DFT results

We ran r²SCAN + spin-orbit coupling on LaAlSe2 (Pm) and found that its r2SCAN gap with the coupling is 0.46 eV.